{"compound": "GdCrO3", "space_group": "Pnma", "method": "rMS-RPBEl", "remark": "not the ground state", "largest spin moment on one atom [μB]": 6.831}
{"compound": "AlB2P2As", "space_group": "I-4m2", "system": "(100) surface, 6.9 Å film", "method": "DFT-r2SCAN", "mean distance to the nearest neighbour [Å]": 2.048, "distance between the film's outermost nuclei [Å]": 5.642, "shortest distance between two atoms [Å]": 1.905}
{"compound": "TiP2O6F2", "space_group": "P-3m1", "system": "2D slab, 3 ML", "method": "HISS", "mean electron mass [electron masses]": 1.04}
{"compound": "HfTaC2", "space_group": "P3m1", "system": "Hf-site Nb (Nb_{Hf}) (site 1 of 3), substituted fraction x = 1/9", "method": "mBEEF", "remark": "doubtful: it includes the strain energy of another functional's geometry", "substitution energy [eV]": 0.95}